When AlN in the flat-layer P6_3/mmc-type hexagonal structure (planarity imposed), with Ca on 16.7% and Hf on 16.7% of cation sites (wz (0001) in-plane lattice, ε∥ = -2%, 1 SQS, Al₃₂Ca₈Hf₈N₄₈) is calculated with DFT (LDA) (remark: not checked against measurements), the unit-cell edge length a is 3.212 angstrom and the lattice constant c is 4.658 angstrom.
We ran DFT-r2SCAN on an In atom (bonded to 5 O; 3.61 Å from the defect) at interstitial H (charge +1; as a hydroxyl; nearest metals Ga at 2.4 Å, Zn at 2.4 Å, Zn at 2.7 Å, In at 3.0 Å and In at 3.2 Å) in amorphous In-Ga-Zn-O (In:Ga:Zn = 3:1:1) (remark: such values missed their lab check, which had only other elements; a learned potential made the glass) and found that its nuclear quadrupole interaction constant C_Q(¹¹⁵In) is -328 MHz and its electric-field-gradient (EFG) asymmetry η is 0.36.
We ran r2SCAN on r2SCAN+rVV10 geometries on a Mo atom (in ClMoO2; bonded to 2 O and Cl, and to 2 O of the surface) of reacted MoO2Cl2 (split into ClMoO2 (on O and Y) and Cl (on Y)) on Y₂O₃(111) (bixbyite, hydroxylated, bridging OH: 3.1 nm⁻²) (surface coverage 0.52 nm⁻²) (remark: other products may be lower) and found that its ground-state partial charge on Mo from Bader analysis is 2.60 e.
We ran r2SCAN-D4//ωB97X-D3(BJ) on the gas-phase abstraction Ti(N(CH3)2)2Cl2 + NH2 → Ti(CH3NCH2)(N(CH3)2)Cl2 + NH3 (remark: the same calculation in ωB97M-V missed its lab check on transition metals' reaction enthalpies) and found that its H(products) − H(reactants) at 298 K is -77.0 kJ mol⁻¹.